First-principles data

substitutional Cl on the O site in amorphous In-Zn-O (In:Zn = 2:1) (taking the place of an O originally bonded to Zn 1.87 Å, In 2.04 Å, Zn 2.05 Å) was studied in HSE06 (relaxed in HSE06) (remark: a learned potential made the glass; not checked against measurements; one site in one model; includes a lasting rearrangement of the glass), where its O-vacancy filling reaction energy vs. ½Cl2 (q_empty = 0, q_filled = +1, E_F at CBM, favorable below zero) equals -2.37 eV and its O-vacancy filling reaction energy vs. ½Cl2 (q_empty = +2, q_filled = +1, E_F at CBM, favorable below zero) equals -3.27 eV.

the breaking of the Si–O bond by an aqueous H2F3⁻ ion in a Si(NH2)(OH)2-OSiH3 cluster representing silicon oxynitride (3 added explicit waters, c(etchant) = 1 mol/L, along the associative path) was studied in B3LYP-D4/C-PCM (remark: this method missed its lab check; probably overstates the barrier, as another protonated group would leave first), where its Gibbs free energy increase at 25 °C between the two points that define the ωB97M-V barrier equals 50.3 kJ mol⁻¹.

Within HSE06 on r²SCAN geometries, the nearest metal to an H on metal at an O vacancy holding two H (charge 0) in amorphous In-Ga-Zn oxide (In:Ga:Zn = 4:1:1) (remark: such values missed their lab check, which had only other elements; a learned potential made the glass; some sites include a lasting rearrangement of the glass) is found to have a mean abs(C_Q) of ¹¹⁵In over 10 sites where the atom is In of 235 MHz, a lowest absolute value of C_Q(¹¹⁵In) across 10 sites occupied by indium of 78 MHz, a ¹¹⁵In nuclear quadrupole coupling constant C_Q (absolute value, maximum over 10 indium sites) of 321 MHz, a 1σ scatter of absolute ¹¹⁵In C_Q values over 10 sites occupied by In of 68 MHz, a mean ¹¹⁵In abs(C_Q), 4 sites bonded to 4 O and 1 H of 272 MHz and a mean ¹¹⁵In abs(C_Q), 5 sites bonded to 5 O and 1 H of 203 MHz.

Within ωB97X-D3(BJ), gaseous SbCl3(PMe3)⁻ (doublet, anion of: trichloro(trimethylphosphine)antimony) is found to have a maximum Cl-Sb-P angle of 84 °.

Within DD-r²SCAN, Fe on Al's site in rhombohedral LaAlO3 in R-3c (in its lowest form at each charge) (remark: the spin is unsure; not checked against measurements) is found to have a (+/0) charge transition level above the VBM of 1.11 eV.

The point defect Cr(C) in 3C-silicon carbide in No. 216 (charge state +2, 2 unpaired electrons, off-site Cr resembling a vacancy-interstitial pair, free-carrier scattering neglected, defect concentration 1 × 10²⁰ cm⁻³, 300 K, RTA) was studied in PBEsol (partly with r²SCAN force constants) + T-matrix and Boltzmann transport (remark: the same calculation in r2SCAN missed its lab check on dopants that give free carriers; the defect's scattering is probably a little low; leaves out scattering by the defect's spin or reorientation; may not be converged in the phonon mesh; from a small supercell, whose images affect the defect strongly; the force constants are rough; sensitive to a small gap between the defect's levels), where its ν at 50% cumulative κ_L equals 1.8 THz and its phonon mean free path (MFP) at which cumulative κ reaches 50% of the total equals 2200 nm.

V_Ge near the HfO2/Ge(001) interface (interface 1: upper (001) face of Ge next to HfO2, distance into Ge: 7.5 Å, site coordination: 4 Ge) was studied in HSE06 (remark: one site in one model; one charge is only metastable; includes a wider rearrangement of the stack; a nearby site is lower; a lower state of another sort isn't counted; this method missed its lab check), where its thermodynamic charge-state transition energy (+1/0) from the top of the germanium valence band equals -0.35 eV, its trap level depth E_c − E_t for the +1/0 transition, relative to E_c of germanium equals 1.02 eV, its Fermi level above the amorphous HfO2 VBM at which charge states +1 and 0 have equal formation energy equals 1.44 eV and its trap depth below the conduction band of amorphous HfO2, +1/0 transition equals 4.12 eV.

nickel germanide (NiGe) in No. 62 (isostructural with MnP, axes chosen so that b < a < c, pulled parallel to [100], only the axial stress nonzero) was studied in r2SCAN, where its transverse strain perpendicular to the loading direction and to [010] at 15% tensile strain equals 0.0 %, its transverse strain perpendicular to the loading direction and to [010] at 17.5% tensile strain equals -0.3 %, its transverse strain perpendicular to the loading direction and to [010] at 20% tensile strain equals -0.5 %, its transverse strain perpendicular to the loading direction and to [010] at 22.5% tensile strain equals -0.9 %, its transverse strain perpendicular to the loading direction and to [010] at 24% tensile strain equals -1.2 % and its transverse strain perpendicular to the loading direction and to [010] at 25% tensile strain equals -1.4 %.